First-principles data

r²SCAN+rVV10 run on hydroxylated hexagonal La2O3(0001) at a coverage of 10.0 OH per nm², reaction O-H* + LaCp3 → O-La(C5H5)2* + CpH (first ligand exchange), A = 1.20 nm² per surface cell finished: R(H-C) in the transition-state geometry, new bond = 1.29 Å, R(La-O) in the transition-state geometry, new bond = 2.54 Å, TS bond length of the O–H bond that is cleaved = 1.38 Å, length of the shortest of 5 scissile La–C bonds in the TS geometry = 3.17 Å, length of the longest of 5 scissile La–C bonds in the TS geometry = 4.76 Å, lower bound on the imaginary mode frequency at the first-order saddle point = 778 cm-1
r²SCAN+rVV10 run on otherwise clean (10-10)-oriented GaN surface, reaction N2H4(g) + CH3* → N2H3* + CH4(g) (exchange with a surface group; the molecule's H atom bonds to the surface group's C atom, and the rest of the molecule stays on the surface) at a surface Ga atom, neighbouring N capped by H, 1.32 nm² simulation cell finished: R(H-C) in the transition-state geometry, new bond = 1.23 Å, TS bond length of the N–H bond that is cleaved = 1.65 Å, TS bond length of the Ga–C bond that is cleaved = 2.24 Å, lower bound on the imaginary mode frequency at the first-order saddle point = 435 cm-1
r²SCAN+rVV10 run on hydroxylated α-Al2O3(0001), with 15.3 bridging OH per nm², reaction O-GaMe2* + H2O → O-GaMe(OH)* + CH4 (co-reactant's ligand exchange; following O-H* + GaMe3 → O-GaMe2* + CH4; the grafted Ga is bonded to one O and one OH of the surface), 1.37 nm² cell finished: saddle-point distance R(H···C) of the bond formed in the reaction = 1.44 Å, saddle-point distance R(Ga···O) of the bond formed in the reaction = 2.00 Å, TS bond length of the scissile O-H bond = 1.24 Å, TS bond length of the scissile Ga-C bond = 2.27 Å, saddle-point imaginary-mode frequency (lower bound) = 1305 cm-1